First-principles data

the gas-phase reaction ZnMe(hmds) → ZnMe + hmds (hmds: bis(trimethylsilyl)amido) was studied in CCSD(T)//PBE0-D3(BJ) (remark: not checked against measurements), where its bond dissociation enthalpy at 298 K equals 421.0 kJ/mol.
Within PBE0-D3(BJ), the gas-phase reaction Hf(MeCp)Me3 → Hf(MeCp)Me2 + Me (remark: not checked against measurements) is found to have a bond dissociation enthalpy at 298 K of 318.5 kJ/mol and a reaction entropy at 298 K and 1 bar of 166 J/(mol K).
Within ωB97M-V//PBE0-D3(BJ), the gas-phase reaction BMe2(SiCl3) → BMe2 + SiCl3 (remark: not checked against measurements) is found to have a bond dissociation enthalpy at 298 K of 380.0 kJ/mol, a Gibbs energy of reaction at 298 K and 1 bar of 330 kJ/mol, a Gibbs energy of reaction at 500 K and 1 bar of 294 kJ/mol and a Gibbs energy of reaction at 700 K and 1 bar of 258 kJ/mol.
Within PBE0-D3(BJ), the gas-phase reaction PMe2(SH) → PMe2 + SH (remark: not checked against measurements) is found to have a bond dissociation enthalpy at 298 K of 290.5 kJ/mol and a reaction entropy at 298 K and 1 bar of 152 J/(mol K).
Within ωB97M(2)//PBE0-D3(BJ), the gas-phase reaction BEt3 → BEt2 + Et (remark: not checked against measurements) is found to have a bond dissociation enthalpy at 298 K of 422.0 kJ/mol.
the gas-phase reaction Ir(acac)(chd) → Ir(acac) + chd (acac: acetylacetonato, chd: 1,3-cyclohexadiene) was studied in ωB97M(2)//PBE0-D3(BJ) (remark: not checked against measurements), where its bond dissociation enthalpy at 298 K equals 436.4 kJ/mol.
Within CCSD(T)//PBE0-D3(BJ), the gas-phase reaction WO(OH)4 → WO(OH)3 + OH (remark: not checked against measurements) is found to have a bond dissociation enthalpy at 298 K of 393.4 kJ/mol.
the gas-phase reaction NiMe2(cod) → NiMe2 + cod (cod: 1,5-cyclooctadiene) was studied in ωB97M(2)//PBE0-D3(BJ) (remark: not checked against measurements; far from the other functionals; a ground state's spin is unsure), where its bond dissociation enthalpy at 298 K equals 308.5 kJ/mol.
the gas-phase reaction HfCl4(OH2) → HfCl4 + H2O was studied in CCSD(T)//PBE0-D3(BJ) (remark: not checked against measurements), where its bond dissociation enthalpy at 298 K equals 61.2 kJ/mol.
the gas-phase reaction Ga(OiPr) → Ga + OiPr was studied in CCSD(T)//PBE0-D3(BJ) (remark: not checked against measurements), where its bond dissociation enthalpy at 298 K equals 407.3 kJ/mol.
the gas-phase reaction TeCl(NCO) → TeCl + NCO was studied in ωB97M-V//PBE0-D3(BJ) (remark: not checked against measurements; spin-orbit coupling is treated only roughly), where its bond dissociation enthalpy at 298 K equals 237.1 kJ/mol, its Gibbs energy of reaction at 298 K and 1 bar equals 198 kJ/mol, its Gibbs energy of reaction at 500 K and 1 bar equals 170 kJ/mol and its Gibbs energy of reaction at 700 K and 1 bar equals 142 kJ/mol.
Within ωB97M-V//PBE0-D3(BJ), the gas-phase reaction Hf(NMe2)(OMe)3 → Hf(OMe)3 + NMe2 (remark: not checked against measurements) is found to have a bond dissociation enthalpy at 298 K of 372.9 kJ/mol, a Gibbs energy of reaction at 298 K and 1 bar of 313 kJ/mol, a Gibbs energy of reaction at 500 K and 1 bar of 271 kJ/mol and a Gibbs energy of reaction at 700 K and 1 bar of 228 kJ/mol.
Within PBE0-D3(BJ), the gas-phase reaction Sc(NHMe)3 → Sc(NHMe)2 + NHMe (remark: not checked against measurements) is found to have a bond dissociation enthalpy at 298 K of 373.0 kJ/mol and a reaction entropy at 298 K and 1 bar of 168 J/(mol K).
the gas-phase reaction LaCp2(vinyl) → LaCp2 + vinyl was studied in PBE0-D3(BJ) (remark: not checked against measurements), where its bond dissociation enthalpy at 298 K equals 313.5 kJ/mol and its reaction entropy at 298 K and 1 bar equals 155 J/(mol K).
the gas-phase reaction InF3(NMe3) → InF3 + NMe3 was studied in PBE0-D3(BJ) (remark: this method missed its lab check), where its bond dissociation enthalpy at 298 K equals 157.1 kJ/mol and its reaction entropy at 298 K and 1 bar equals 157 J/(mol K).
the gas-phase reaction RuO → Ru + O was studied in ωB97M(2)//PBE0-D3(BJ) (remark: not checked against measurements; spin-orbit coupling is treated only roughly), where its bond dissociation enthalpy at 298 K equals 473.1 kJ/mol.